- CuGa2AsS2 (I-4m2): hybrid DFT (HSE06) optical permittivity ε_opt 7.74, refractive index 2.78, birefringence δ 0.019, reflectivity below the band gap 0.222, electronic polarizability 19.8 Å³ per formula unit